Computed values

crystal, symmetry, system, method, remark, highest-frequency Γ mode without LO–TO splitting [cm^-1], expt.
orthorhombic Au-Ag compound Au3Ag4, "Immm, No. 71", +1.2% strain applied along the [010] axis, DFT (r2SCAN), without LO-TO splitting, 148, -
orthorhombic Ag2ZnSiS2Se2, "Fmm2, No. 42", -, DFT (r2SCAN), without LO-TO splitting, 468, -
tetragonal AlB4N5, "I-4, No. 82", P = 4 GPa, DFT (PBEsol), without LO-TO splitting, 1046, -
orthorhombic barium titanium oxide (Ba3Ti2O7), "Fmm2, No. 42", -0.75% strain applied along the [010] axis, DFT (PBEsol), without LO-TO splitting, 624, -
monoclinic SnSi6C, "Pm, No. 6", -, SOGGA, without LO-TO splitting, 741, -
AlB2-type CrB2, P6/mmm, -, SOGGA, without LO-TO splitting, 954, -
cubic Mg-Hf-Zn compound MgHfZn2, "Fm-3m, No. 225", -, DFT (PBEsol), without LO-TO splitting, 256, -
trigonal InGa5P4As2, "P3m1, No. 156", -, GFN1-xTB (tight binding), without LO-TO splitting, 349, -
trigonal Al3P2As, "P3m1, No. 156", P = 3 GPa, DFT (PBEsol), without LO-TO splitting, 452, -
monoclinic SnPtS2Se2, "C2/m, No. 12", +0.8% strain applied along the [001] axis, HSE06+D3(BJ), without LO-TO splitting, 339, -
cubic cesium lead zinc fluoride (Cs2PbZnF6), "Fm-3m, No. 225", -, PET-MAD-S 1.6+D3(BJ) (machine-learned potential), without LO-TO splitting, 466, -
TlGeSbBr6, P312, -, PET-OMat-S (machine-learned potential), without LO-TO splitting, 171, -
tetragonal Ir-Nb-V compound Ir4NbV3, "I4/mmm, No. 139", -, SevenNet-0 (machine-learned potential), without LO-TO splitting, 180, -
rhombohedral ordered Cd0.75Zn0.25Se, "R3m, No. 160", P = 4 GPa, DFT (PBEsol), without LO-TO splitting, 240, -
tetragonal KLi2AsS4, "I-42m, No. 121", -, hybrid DFT (HSE06), without LO-TO splitting, 425, -
CoPt8, I4/mmm, -, DFT (r2SCAN), without LO-TO splitting, 188, -
tetragonal lithium copper aluminum selenide (LiCuAl2Se4), "I-4, No. 82", -, optB88-vdW, without LO-TO splitting, 379, -
TiNb2MoN4, P3m1, -, DFT (r2SCAN), without LO-TO splitting, 600, -
LaFCl2, C2/c, -, SevenNet-0 (machine-learned potential), without LO-TO splitting, 409, -
rhombohedral bismuth gallium fluoride (BiGaF6), "R-3, No. 148", lattice fixed to that of BiInF6, DFT (PBEsol), without LO-TO splitting, 571, -
trigonal calcium manganese oxide (CaMn2O8), "P-3m1, No. 164", -, HSE06+D3, doubtful: it relaxed to a cell whose proportions differ from the given one's by over 8%; without LO-TO splitting, 1094, -
hexagonal Ti-Ag-Al compound TiAgAl, "P63/mmc, No. 194", lattice fixed to that of TiPdAl, hybrid DFT (HSE06), without LO-TO splitting, 315, -
tetragonal YAsTe, "P4/nmm, No. 129", P = 1.5 GPa, DFT (r2SCAN), without LO-TO splitting, 191, -
hexagonal ordered GaTe0.5S0.5, "P63mc, No. 186", (0001)-plane biaxial strain: +0.8%, MACE-MPA-0+D3(BJ) (machine-learned potential), without LO-TO splitting, 284, -
cubic niobium nickel germanide (NbNiGe), "F-43m, No. 216", -, DFT (PBEsol), without LO-TO splitting, 250, -
tetragonal Nb-Pd compound NbPd4, "I4/m, No. 87", -, MACE-MPA-0 (machine-learned potential), without LO-TO splitting, 184, -
hexagonal NaGeAs, "P63mc, No. 186", -, DFT (PBEsol), without LO-TO splitting, 270, -
orthorhombic strontium zinc oxide (Sr2ZnO3), "Immm, No. 71", -, rigid-ion Morse (force field), without LO-TO splitting, 492, -
SnCd4S2Te3, R3m, -, DFT (PBEsol), without LO-TO splitting, 255, -
zinc blende CdSe, -, "uniaxial [110] strain of +3%, laterally clamped", DFT (r2SCAN), without LO-TO splitting, 156, "unstrained CdSe (zincblende, F-43m): zone-centre TO phonon = 169 cm⁻¹ (300 K)"
monoclinic calcium lead bromide (Ca2PbBr6), "C2/m, No. 12", "biaxially strained by +2.4% in the (001) plane, cell otherwise fixed", rVV10, without LO-TO splitting, 214, -
tetragonal yttrium antimonide (Y2Sb), "P4/nmm, No. 129", -, DFT (PBEsol), without LO-TO splitting, 184, -